In₂SnSiO₇ (010) (Cm, monoclinic), 13.3 Å film; PBE (remark: doubtful: it includes the strain energy of another functional's geometry); surface energy γ 1.00 J/m2
shcherbinaite (V₂O₅), (010) slab, 17.4 Å film; PET-MAD-S 1.6 (machine-learned potential); surface energy γ 0.74 J/m2
Li₄SSe (112̄0) (R3̄m, rhombohedral), 6.2 Å film; PET-OMat-S (machine-learned potential); surface energy γ 0.46 J/m2
LiInAsCl (112̄0) (R3m, rhombohedral), 8.4 Å film; SCAN (remark: doubtful: it includes the strain energy of another functional's geometry); surface energy γ 0.43 J/m2
tetragonal WSi₂ (001), 11.7 Å film; AM05 (remark: doubtful: it includes the strain energy of another functional's geometry); surface energy γ 2.85 J/m2
InGaAlBSb₄ (010) (Cm, monoclinic), 8.5 Å film; LDA (remark: doubtful: it includes the strain energy of another functional's geometry); surface energy γ 0.44 J/m2
GaAlO3 (R-3), (0001) surface, 13.3 Å film; PET-OMat-S (machine-learned potential); surface energy γ 0.92 J/m2
InSe (010) (Pnnm, orthorhombic), 22.2 Å film; LDA; surface energy γ 0.61 J/m2
TaVO₅ (001) (P2₁/m, monoclinic), 12.4 Å film; PBEsol; surface energy γ 0.66 J/m2
LaSi₂TaO₈ (100) (I4̄m2, tetragonal), 3.4 Å film; PBEsol; surface energy γ 0.89 J/m2
MoSi2-type FeAl₂ (110) (I4/mmm, tetragonal), 6.3 Å film; PBEsol (remark: doubtful); surface energy γ 2.11 J/m2
BaCaF₄ (112̄0) (R3̄m, rhombohedral), 6.2 Å film; PW91 (remark: doubtful: it includes the strain energy of another functional's geometry); surface energy γ 0.38 J/m2
Mg5Pb (P-62m), (10-10) surface, 9.6 Å film; EAM (force field); surface energy γ 0.45 J/m2
InGaAlAs₃ (101̄0) (P6₃mc, hexagonal), 7.1 Å film; LDA (remark: doubtful: it includes the strain energy of another functional's geometry); surface energy γ 0.63 J/m2
LaNiBN (001) (P4/nmm, tetragonal), 14.7 Å film; PET-OMat-S (machine-learned potential); surface energy γ 0.74 J/m2
PtPdSi₄ (112̄0) (R3̄m, rhombohedral), 4.4 Å film; PET-OMat-S (machine-learned potential); surface energy γ 0.88 J/m2
In₂Si₂O₇ (110) (C2/m, monoclinic), 5.2 Å film; PBE+D3(BJ) (remark: doubtful: it includes the strain energy of another functional's geometry); surface energy γ 1.06 J/m2
VNbO4 (Imm2), (100) surface, 5.9 Å film; SevenNet-l3i5 (machine-learned potential); surface energy γ 0.43 J/m2
BaSe₂ (010) (C2/c, monoclinic), 9.6 Å film; r2SCAN; surface energy γ 0.58 J/m2
TiMoCo2Si2 (Pmn21), (100) surface, 7.2 Å film; r2SCAN (remark: doubtful: it includes the strain energy of another functional's geometry); surface energy γ 3.12 J/m2
Tl2VCS (P-6m2), (11-20) surface, 6.8 Å film; PET-OMat-S (machine-learned potential); surface energy γ 0.10 J/m2
WZ AlAs (101̄0), 17.4 Å film; PBEsol; surface energy γ 0.71 J/m2
Ni3Al4 (C2/m), (001) surface, 9.1 Å film; EAM (force field); surface energy γ 1.64 J/m2
BiCuSeO (P4/nmm), (100) surface, 5.8 Å film; PBEsol; surface energy γ 0.62 J/m2